DFT results

Ag3NbLi4O8 in #12
functional: DFT (PBEsol)
electronic density of states near the Fermi level (within about 0.4 eV): 0.308 states/eV per atom